Calculated properties

Calculations on wurtzite GaN alloyed with Ca and Ge at 12.5% and 12.5% of the cation sites, respectively (stress-free, one quasi-random Ga36Ca6Ge6N48 cell) with r2SCAN+rVV10 yield a mean Z*⊥(N), perpendicular to c of -2.67 e and a Z*33(N), mean, with axis 3 along c of -2.76 e.